compound	symmetry	case	functional	remark	result
trigonal K2MnO8P2	P-3, trigonal	-	r²SCAN+U	-	magnetic moment per atom 0.23 μ_B/atom
monoclinic BrCo2H3O3	C2/m, monoclinic	-	r²SCAN+U	-	m_h* along b 1.4 m_0; hole effective mass at 10° from the normal to the bc plane 3.6 m_0; m_h* (10° from c) 4.1 m_0
KTlIn2Cl4	P2/m	-	r²SCAN+rVV10	-	m_e* (DOS) 0.50 m_0; effective density of states for electrons at room temperature 8.8e+18 per cm³; ΔE to next CB 0.20 eV; effective mass of holes 0.42 m_0; m*_DOS,h 0.57 m_0; N_v at room temperature 1.1e+19 per cm³
tetragonal BaMn2Nd2O7	I4/mmm, tetragonal	-	r²SCAN+U	-	O 2p PDOS per atom integrated over occupied states 5.0; normalized first moment of the occupied O 2p projected density of states about E_F -4.05 eV
ScNiRuSi2	I-4m2	99Ru Mössbauer spectrum	r2SCAN meta-GGA	-	isomer shift at Ru nuclei with respect to a metallic Ru absorber -0.21 mm/s; Ru quadrupole interaction eQV_zz -0.09 mm/s; V_zz(Ru) -1.16 ×10²¹ V/m²; quadrupole asymmetry parameter for ruthenium 0.00
MgTi2V	P4/mmm	-	r2SCAN meta-GGA	-	σ_abs/V for a small spherical nanoparticle in water at λ = 400–700 nm 13 μm²/μm³; σ_abs/V for a small spherical nanoparticle in water at λ = 700–1350 nm 5.0 μm²/μm³
hexagonal BaCo2O6Sr	P-6m2, hexagonal	-	HSE06 hybrid DFT	-	highest Co on-site moment magnitude within atom-centered spheres 0.98 μ_B
orthorhombic Sc3Se4	Cmmm, orthorhombic	-	r2SCAN meta-GGA	-	bulk modulus B_0 66 GPa
monoclinic CuGa3Y3	C2/m, monoclinic	-	r2SCAN meta-GGA	-	Fermi-level density of states 0.45 per eV per atom
6H perovskite Ba3NaO9Os2	-	-	r2SCAN meta-GGA	metallic, and in good metals electrons carry most of the heat	ratio of bulk modulus to shear modulus 2.46; longitudinal speed of sound 4.39 km s⁻¹; transverse acoustic velocity 2.25 km s⁻¹; mean acoustic wave velocity 2.52 km s⁻¹; θ_D 309 K; minimum lattice thermal conductivity 0.84 W m-1 K-1
tetragonal FrLiTe	P4/nmm, tetragonal	-	r²SCAN+rVV10 shifted to the HSE06 gap	-	n_o(589 nm) 2.38; n (E ∥ c, λ = 589 nm) 2.34
Nb3Ir2Se10	P-1	193Ir Mössbauer spectrum	r²SCAN+rVV10	-	isomer shift at Ir nuclei with respect to a metallic Ir absorber -0.97 mm/s
monoclinic AuGa2Zn5	Cm, monoclinic	-	r2SCAN meta-GGA	-	spectral position of the reflectivity minimum 600 nm; R_min at the reflectivity dip 68 %
phosgenite-type Br2CO3Pb2	-	-	r2SCAN meta-GGA	-	O 2p PDOS per atom integrated over occupied states 4.7; O 2p-band center vs. VBM (occupied states) -3.60 eV; Br 4p PDOS per atom integrated over occupied states 5.4; Br 4p-band center vs. VBM (occupied states) -1.25 eV
monoclinic Ag2Ba2Pd	C2/m, monoclinic	-	r2SCAN meta-GGA	-	shear modulus 13.7 GPa; Young's modulus 36.0 GPa; Poisson ratio 0.32; mass per unit volume 6.37 g/cm^3; bulk modulus −V(∂P/∂V) 32.7 GPa; elastic anisotropy (universal index) 0.13
TlSe-type STl	-	-	r²SCAN+rVV10 shifted to the HSE06 gap	-	calculated absorption onset energy minus bandgap 0.76 eV; E_onset (direct absorption, α = 10/μm) 2.34 eV; linear absorption coefficient (direct transitions, 589 nm) 4.2 per μm; theoretical maximum power conversion efficiency of a 0.5 μm thick solar cell from direct absorption 12.9 %
orthorhombic Ca4Ga3Zn	Pmm2, orthorhombic	-	r2SCAN meta-GGA	-	ε_1 at 633 nm -8.0; optical dielectric constant (imaginary part, 633 nm) 14
tetragonal Ga4PtRh3Y2	P-4m2, tetragonal	-	r2SCAN meta-GGA	-	σ_abs/V for a small spherical nanoparticle in water at λ = 400–700 nm 20 μm²/μm³; σ_abs/V for a small spherical nanoparticle in water at λ = 700–1350 nm 5.3 μm²/μm³
hexagonal N3Sc4Sn	P6_3/mmc, hexagonal	-	r2SCAN meta-GGA	-	stiffness matrix element C11 314 GPa; stiffness matrix element C12 82.9 GPa; stiffness matrix element C13 67.1 GPa; stiffness matrix element C33 296 GPa; stiffness matrix element C44 99.9 GPa
triclinic Ca2CoO6Pt	P-1, triclinic	-	r²SCAN+U	-	shortest Co–O bond length 1.89 Å; shortest Pt–O bond length 1.98 Å; shortest Ca–O bond length 2.28 Å
monoclinic CrGeTe3Tl	P2_1/m, monoclinic	-	r²SCAN+rVV10	-	V_zz(Tl) 8.81 ×10²¹ V/m²; quadrupole asymmetry parameter for thallium 0.84; V_zz(Cr) 0.66 ×10²¹ V/m²; quadrupole asymmetry parameter for chromium 0.34; magnitude of the Cr quadrupole coupling constant 2.38 MHz; highest Cr NQR frequency 1.21 MHz
trigonal As2CsO8Pa	P-3m1, trigonal	-	r2SCAN meta-GGA	-	hole effective mass in the ab plane 3.9 m_0; m*_h,∥c 3.7 m_0
Nb4ZnC2	Cmcm	-	r2SCAN meta-GGA	-	resistivity × MFP, worst axis 51.6 ×10⁻¹⁶ Ω m²
rhombohedral B2BaO6Ru	R-3c, rhombohedral	-	r2SCAN meta-GGA	-	electron effective mass 4.90 m_0
Tl3ScPu2Te6	C2/m	-	r²SCAN+rVV10	-	E_f -1.05 eV atom⁻¹
K4BeBi2	R-3m	-	r²SCAN+rVV10	-	magnitude of the Bi quadrupole coupling constant 35.1 MHz; highest Bi NQR frequency 5.85 MHz
tetragonal F6Fe2Fr	I4_1/amd, tetragonal	-	r²SCAN+U	-	magnetic moment per atom 0.00 μ_B/atom
tetragonal AsGe2La5	I4/mcm, tetragonal	-	r2SCAN meta-GGA	-	V_zz(Ge) 9.73 ×10²¹ V/m²; quadrupole asymmetry parameter for germanium 0.56; magnitude of the Ge quadrupole coupling constant 46.1 MHz; highest Ge NQR frequency 7.49 MHz; V_zz(As) 0.51 ×10²¹ V/m²; quadrupole asymmetry parameter for arsenic 0.00
tetragonal BrSbZn2	I-42d, tetragonal	-	r²SCAN+rVV10	-	magnitude of the Sb quadrupole coupling constant 13.3 MHz; highest Sb NQR frequency 3.98 MHz; V_zz(Br) 2.99 ×10²¹ V/m²; quadrupole asymmetry parameter for bromine 0.00; magnitude of the Br quadrupole coupling constant 22.3 MHz; highest Br NQR frequency 11.2 MHz
hexagonal Cr3InSe3	P6_3/m, hexagonal	-	r2SCAN meta-GGA	-	mean combined spin moment of each Cr atom and the polarization it induces 3.53 μ_B
Sc3Rh2Cu	P4/mmm	-	r2SCAN meta-GGA	metallic, and in good metals electrons carry most of the heat	ratio of bulk modulus to shear modulus 2.39; longitudinal speed of sound 5.44 km s⁻¹; transverse acoustic velocity 2.82 km s⁻¹; mean acoustic wave velocity 3.16 km s⁻¹; θ_D 368 K; minimum lattice thermal conductivity 0.94 W m-1 K-1
triclinic Ba2NpO6U	P-1, triclinic	-	r²SCAN+U	-	energy above hull (E_hull) 0.0 meV atom⁻¹; mass per unit volume 8.16 g/cm^3